Simulation summary

r2SCAN+rVV10 gives melt-quenched amorphous GePTeSe (atomic ratio Ge:P:Te:Se = 42:8:19:31) (remark: a learned potential made the glass) a density of 4.836 g/cm^3, a Young modulus of 26.954 GPa, a ⟨CN⟩ of 2.933, a mean bond length of 2.520 angstrom and an energy of formation ΔE_f of -0.042 eV atom⁻¹. r2SCAN+rVV10 predicts that melt-quenched amorphous Hf17.8Y14.9Al8.7O33.4N25.2 (remark: a learned potential made the glass) has a density of 7.082 g/cm^3, a Young modulus of 141.523 GPa, an average number of nearest neighbors per cation of 5.544, a mean bond length of 2.169 angstrom and an energy of formation ΔE_f of -2.773 eV atom⁻¹. r2SCAN predicts that melt-quenched amorphous ZrAlN (atomic ratio Zr:Al:N = 50:19:31) (remark: a learned potential made the glass) has a density of 5.68 g/cm^3. r2SCAN+rVV10 gives amorphous Al83Lu12Si5 oxide (remark: a learned potential made the glass) a density of 4.00 g/cm^3. r2SCAN+rVV10 predicts that amorphous Ga58Sn42 oxide (remark: a learned potential made the glass) has a density of 5.920 g/cm^3, a Young modulus of 132.097 GPa, an average number of nearest neighbors per cation of 5.198, a mean bond length of 1.983 angstrom and an energy of formation ΔE_f of -1.883 eV atom⁻¹. r2SCAN+rVV10 predicts that melt-quenched amorphous Sn18.9Ga14.1Zn4.1O63 (remark: a learned potential made the glass) has a density of 6.055 g/cm^3, a Young modulus of 125.186 GPa, an average number of nearest neighbors per cation of 5.244, a mean bond length of 2.002 angstrom and an energy of formation ΔE_f of -1.826 eV atom⁻¹. r2SCAN+rVV10 gives melt-quenched amorphous Hf19.7Ti7.9La6.9O65.5 (remark: a learned potential made the glass) a density of 7.61 g/cm^3. r2SCAN+rVV10 predicts that melt-quenched amorphous Si24.8Ca12.8O62.4 (remark: a learned potential made the glass) has a density of 2.67 g/cm^3. r2SCAN+rVV10 predicts that melt-quenched amorphous In23.1Zn14.1Ga5.6O57.2 (remark: a learned potential made the glass) has a density of 6.375 g/cm^3, a Young modulus of 97.661 GPa, an average number of nearest neighbors per cation of 5.043, a mean bond length of 2.081 angstrom and an energy of formation ΔE_f of -1.731 eV atom⁻¹. r2SCAN+rVV10 predicts that melt-quenched amorphous GeAsSe (atomic ratio Ge:As:Se = 22:44:34) (remark: a learned potential made the glass) has a density of 4.58 g/cm^3. r2SCAN+rVV10 gives melt-quenched amorphous Al12.8B12.4Si12.4O62.5 (remark: a learned potential made the glass) a density of 2.332 g/cm^3, a Young modulus of 65.549 GPa, an average number of nearest neighbors per cation of 3.790, a mean bond length of 1.615 angstrom and an energy of formation ΔE_f of -2.870 eV atom⁻¹. r2SCAN+rVV10 gives melt-quenched amorphous Al32B8O60 (remark: a learned potential made the glass) a density of 3.036 g/cm^3, a Young modulus of 152.414 GPa, an average number of nearest neighbors per cation of 4.362, a mean bond length of 1.754 angstrom and an energy of formation ΔE_f of -3.073 eV atom⁻¹.